[optB88-vdW//r2SCAN+rVV10] clean (0001) surface of ruthenium, reaction [C4H9S]* + AlMe3 → Me* + [C4H9S]AlMe2* (AlMe3 = trimethylaluminium) at a full inhibitor layer of butanethiol (bound by BuSH → C4H9S* + ½ H2; 5.7 per nm²), less one molecule per cell,, 1.57 nm² periodic slab model (remark: not checked against measurements; the separated products may be too high): reaction energy between isolated reactants and isolated products = 1.25 eV
[rev-vdW-DF2//r2SCAN+rVV10] a-SiO2 (4.1 OH/nm²), reaction O-[C5H13O2Si]* + Hf(OtBu)4 → O-Hf(OtBu)3* + [C5H13O2Si]OtBu (Hf(OtBu)4 = tetrakis(tert-butoxo)hafnium) at a full inhibitor layer of trimethoxy(propyl)silane (bound by Si(nPr)(OMe)3 + H* → SiC5H13O2* + CH4O; 2.8 per nm²), less one molecule per cell,, 1.45 nm² periodic slab model (remark: not checked against measurements; one patch of a glass that a learned potential made; the slab has a lower form): adsorbed-product state energy with respect to the isolated reactants = 0.85 eV
[RPBE//rev-vdW-DF2] CCHCHC(C)CC(a) → CCHCHC(C)C(a) + C(a) on the iridium (211) surface (remark: not checked against measurements): reaction energy relative to isolated adsorbed species, without coadsorbate interactions = -0.19 eV
[rev-vdW-DF2] the reaction SiH3SiHSiH3* → SiH3SiH* + SiH3* on Si-terminated TaSi2(10-12) (remark: not checked against measurements; an adsorbate has partly split): reaction energy relative to isolated adsorbed species, without coadsorbate interactions = -0.79 eV
[rev-vdW-DF2] Al(C2H5)Br_ad → Al(C2H5)_ad + Br_ad on Al-terminated γ-TiAl (110) (remark: this method puts whole depositions too far uphill): reaction energy relative to isolated adsorbed species, without coadsorbate interactions = 0.09 eV
[r2SCAN+rVV10//rev-vdW-DF2] *AlCl3 + *CuI → *AlCl3I + *Cu on Al-terminated θ-phase CuAl2(001) (remark: this method puts whole depositions too far uphill; the surface itself rearranges): reaction energy relative to isolated adsorbed species, without coadsorbate interactions = 0.24 eV
[rev-vdW-DF2] scission of surface-bound Si(CH3)2 into surface-bound SiCH3 and CH3 on W(110) (remark: not checked against measurements): reaction energy relative to isolated adsorbed species, without coadsorbate interactions = -1.01 eV
[RPBE//rev-vdW-DF2] reaction Al(N(CH3)2)(C2H5)2* → Al(N(CH3)2)(C2H5)* + C2H5* on Al/Sc-terminated Al3Sc(111) (remark: this method puts whole depositions too far uphill): reaction energy relative to isolated adsorbed species, without coadsorbate interactions = -0.23 eV
[rev-vdW-DF2//r2SCAN+rVV10] a-Ta2O5 (4.7 OH/nm²), reaction SiMe3(NMe2) → SiC5H15N(H)* (in which the surface's O-H bond parts, with what it took from the surface in brackets; SiMe3(NMe2) = (dimethylamino)trimethylsilane), 1.27 nm² periodic slab model (remark: not checked against measurements; one patch of a glass that a learned potential made; the slab has a lower form): adsorbed-product state energy with respect to the isolated reactants = -1.32 eV
[HSE06-D3(BJ)//r2SCAN+rVV10] pristine amorphous HfO2, reaction MoCl5 → MoCl4* + Cl* at a full inhibitor layer of butanethiol (bound by BuSH → C4H9S* + H*; 0.8 per nm²), 1.19 nm² periodic slab model (remark: not checked against measurements; one patch of a glass that a learned potential made): adsorbed-product state energy with respect to the isolated reactants = -3.30 eV
[r2SCAN+rVV10//rev-vdW-DF2] surface reaction CH3CH(CH2)NCHCNC(CH2)CH2* + O* ⟶ CH3CH(CH)NCHCNC(CH2)CH2* + OH* on the Ni(111) slab (remark: not checked against measurements; its magnetic state may differ from rev-vdW-DF2's): reaction energy relative to isolated adsorbed species, without coadsorbate interactions = -0.09 eV
[RPBE//rev-vdW-DF2] formation of HI* and Al* from AlI* and H* on Mo(110) (remark: this method puts whole depositions too far uphill): reaction energy relative to isolated adsorbed species, without coadsorbate interactions = 1.89 eV
[RPBE//rev-vdW-DF2] the reaction SiH2Cl* → SiHCl* + H* on Sc/Si-terminated ScSi(010) (axes c < a < b) (remark: not checked against measurements): reaction energy relative to isolated adsorbed species, without coadsorbate interactions = -0.02 eV
[r2SCAN+rVV10//rev-vdW-DF2] SiH3SiH2SiH2* → SiH3SiH2* + SiH2* on Si-terminated tetragonal MoSi2(112) (remark: not checked against measurements): reaction energy relative to isolated adsorbed species, without coadsorbate interactions = -0.60 eV
[r2SCAN+rVV10] a-TiO2 (4.1 OH/nm²), reaction [C4H10O3P]H* + Hf(NMe2)4 → [C4H10O3P]Hf(NMe2)3* + HNMe2 (Hf(NMe2)4 = tetrakis(dimethylamido)hafnium) at a full inhibitor layer of butylphosphonic acid (bound by BuPO3H2 + OH* → PC4H10O3* + H2O; 3.4 per nm²), 1.46 nm² periodic slab model (remark: not checked against measurements; one patch of a glass that a learned potential made; the separated products may be too high): reaction energy between isolated reactants and isolated products = -1.58 eV
[rev-vdW-DF2//r2SCAN+rVV10] H-covered GaN(0001), with one Si atom in the nearest like top site that isn't bonded to the site, reaction H* + H* → H2(g) (recombinative desorption) at two neighbouring top atoms (Ga-H and Ga-H), fractional H surface coverage 0.75, slab supercell with 1.05 nm² surface area per side (remark: not checked against measurements; its electronic state is in doubt): net reaction energy to the desorbed, separated products = 2.03 eV, desorption energy of the gaseous product = 0.28 eV
[rev-vdW-DF2 on r2SCAN+rVV10 geometries] amorphous MgSiO3, reaction Mg-O + H2O → Mg-OH + H-O of one molecule with one Mg-O bond, at one 1.97 Å bond picked for a low transition state and for a low product, with the attacked Mg bonded to 4 O, and the leaving O to 1 Si and 2 Mg at angles of 91° and 141° to the bond (remark: the same calculation in r2SCAN+rVV10 missed its lab check on reaction energies; a learned potential made the glass; other bonds change too; the search is unsure in glasses with a metal; the attacked bond doesn't fully break): E(product) − E(empty glass) − E(free molecule) = -0.83 eV
[r2SCAN on r2SCAN+rVV10 geometries] a-SiC:H (42 at.% H, Si40C44H60), reaction Si-Si + H2 → Si-H + H-Si of one molecule with one Si-Si bond, at one 2.4 Å Si–Si bond selected for a low-lying TS, attacked centre linked to 3 C and 1 Si, leaving centre to 3 C and 1 Si with its back bonds at 96°, 101° and 118° to that bond (remark: the same calculation in r2SCAN+rVV10 missed its lab check on reaction energies; the glass is a bond-switching model): E(product) − E(empty glass) − E(free molecule) = 0.39 eV
[r2SCAN on r2SCAN+rVV10 geometries] amorphous SiOCN with 11% H (modelled as Si40O40N18C10H14), reaction Si-O + H2O → Si-OH + H-O of one molecule with one Si-O bond, at one 1.66 Å bond picked as typical, with the attacked Si bonded to 2 O, 1 N and 1 C, and the leaving O to 2 Si at an angle of 120° to the bond (remark: the same calculation in r2SCAN+rVV10 missed its lab check on reaction energies; the glass is a bond-switching model; the attacked bond doesn't fully break): E(product) − E(empty glass) − E(free molecule) = 1.19 eV
[r2SCAN+rVV10] Si(111), with one H on each top Si atom, etch step (*Si)SiF3 + HF(g) + H2O(g) → *SiH + H2O(g) + SiF4(g) (HF breaking the last Si-Si back bond, with H2O as the proton's relay; once the site has reacted with 2 HF), 1.15 nm² cell (remark: not checked against measurements; the product probably lies well above its usual form): ΔE (separated reactants → separated products) = -0.93 eV
[r2SCAN+rVV10//rev-vdW-DF2] CH2OH* → CHOH* + H* on the Al-terminated RuAl(100) surface (remark: not checked against measurements): reaction energy relative to isolated adsorbed species, without coadsorbate interactions = 1.21 eV
[optB88-vdW//rev-vdW-DF2] surface reaction COH_ads → OH_ads + C_ads at the Si-terminated (111) surface of NiSi2 (remark: not checked against measurements): reaction energy relative to isolated adsorbed species, without coadsorbate interactions = -0.93 eV
[RPBE//rev-vdW-DF2] reaction RhCl(PF3)2* + Si* → Rh(PF3)2* + SiCl* on Si-terminated MnP-type RhSi(011) (axes b < a < c) (remark: this method puts whole depositions too far uphill): reaction energy relative to isolated adsorbed species, without coadsorbate interactions = -0.13 eV
[rev-vdW-DF2] the reaction CH3CCH* → CH3CC* + H* on Rh(111) (remark: not checked against measurements): reaction energy relative to isolated adsorbed species, without coadsorbate interactions = 0.28 eV